First-principles data

Within PBEsol on HSE06 geometries, Au_{Si} in diamond cubic silicon [Fd3̄m, no. 227] (charge 0, spin 1/2, about C1 symmetry, nucleus: Au with 4 Si at 2.38 to 2.44 Å, part of the defect, 2.44 Å from the atom with the most spin) (remark: not the lowest state that a search found; the ground state is unsure) is found to have a net spin on the atom (in its Voronoi cell) of 0.141 electrons.

Ptᵢ in β-silicon nitride [P6₃/m, no. 176] (charge +1, spin 1/2, about Ci symmetry, nucleus: Si with 4 N at 1.71 to 1.77 Å, 2.82 Å from the atom with the most spin, mean of 2 alike) was studied in r2SCAN on HSE06 geometries, where its net spin on the atom (in its Voronoi cell) equals -0.002 electrons.

Within HSE06 hybrid DFT, the In_{Hf}–Vac_{O} center in monoclinic hafnium oxide (charge +2, spin 1/2, on the O site with 3 Hf at a mean 2.08 Å, about C1 symmetry, nucleus: In with 6 O at 2.09 to 2.22 Å, part of the defect, 2.2 Å from the atom with the most spin) is found to have a net spin on the atom (in its Voronoi cell) of -0.004 electrons, a net s spin on the atom (in its PAW sphere) of -0.005 electrons, a net p spin on the atom (in its PAW sphere) of -0.005 electrons and a net d spin on the atom (in its PAW sphere) of 0.003 electrons.

Ti_{Si} in 4H-silicon carbide (4H polytype, charge -1, spin 1/2, on the quasi-cubic site of Si, about C1 symmetry, nucleus: Si with 4 C at 1.84 to 1.91 Å, 3.02 Å from the atom with the most spin) was studied in PBEsol on HSE06 geometries (remark: not fully relaxed; sensitive to the k-mesh), where its net spin on the atom (in its Voronoi cell) equals 0.014 electrons.

Fe_{Zr} in monoclinic zirconia [P2₁/c, no. 14] (charge 0, spin 2, about C1 symmetry, nucleus: Fe with 6 O at 1.82 to 2.31 Å, part of the defect and with the most spin) was studied in DD-PBE0 on HSE06 geometries (remark: the ground state is unsure), where its net spin on the atom (in its Voronoi cell) equals 3.651 electrons.

Within PBEsol on HSE06 geometries, the F_{O}–F_{O} center in alpha-quartz silica [P3₂21, no. 154] (charge +1, spin 1/2, about C1 symmetry, nucleus: Si with 2 O at 1.58 Å and 2 F at 1.59 to 1.86 Å, 2.84 Å from the atom with the most spin) (remark: this charge is never the stable one) is found to have a net spin on the atom (in its Voronoi cell) of 0.201 electrons.

Within HSE06 hybrid DFT, a vacancy of Si next to interstitial H in Si2N2O [Cmc21] (charge -2, spin 1/2, about C1 symmetry, nucleus: Si with 1 O at 1.63 Å and 3 N at 1.70 to 1.75 Å, 1.7 Å from the atom with the most spin) is found to have a net spin on the atom (in its Voronoi cell) of 0.016 electrons, a net s spin on the atom (in its PAW sphere) of -0.003 electrons, a net p spin on the atom (in its PAW sphere) of -0.003 electrons and a net d spin on the atom (in its PAW sphere) of 0.012 electrons.

Cᵢ in zinc-blende gallium arsenide [F4̄3m, no. 216] (charge +1, spin 1/2, about C2v symmetry, nucleus: Ga with 4 As at 2.44 to 2.45 Å, 7.33 Å from the atom with the most spin, mean of 4 alike) was studied in HSE06 hybrid DFT, where its net spin on the atom (in its Voronoi cell) equals 0.003 electrons and its net p spin on the atom (in its PAW sphere) equals 0.001 electrons.

The Hᵢ–Hᵢ center in rutile titanium dioxide (charge +1, spin 1/2, about C1 symmetry, nucleus: Ti with 6 O at 1.99 to 2.04 Å, with the most spin) was studied in DD-PBE0 on HSE06 geometries (remark: this charge is never the stable one), where its net spin on the atom (in its Voronoi cell) equals 0.589 electrons.

Within r2SCAN on HSE06 geometries, interstitial In in zinc-blende InP [F-43m] (charge +2, spin 1/2, about Td symmetry, nucleus: In with 4 P at 2.62 Å and 6 In at 3.14 Å, part of the defect and with the most spin) is found to have a net spin on the atom (in its Voronoi cell) of 0.223 electrons.